Calculated properties

IrSi (Pnma), interstitial P, P takes a site of Si and pushes that atom out, under 1 bar of P2, if no compound forms
functional: PBEsol on rescaled r²SCAN geometries
remark: not checked against measurements; the lowest interstitial has a host atom off its site, which may take a high barrier to reach; in the undisturbed crystal it would dissolve less, bind to vacancies more strongly and perhaps move faster
common logarithm of the equilibrium P-to-host atom ratio in solid solution at 100 °C: -18.1
common logarithm of the equilibrium P-to-host atom ratio in solid solution at 400 °C: -12.1
common logarithm of the equilibrium P-to-host atom ratio in solid solution at 800 °C: -9.2